First-principles data

At the r²SCAN+U level, CaMn2O4 (Fddd) shows a Bader volume averaged over Ca sites of 11.4 Å3, a Bader volume averaged over Mn sites of 8.7 Å3 and a Bader volume averaged over O sites of 13.5 Å3.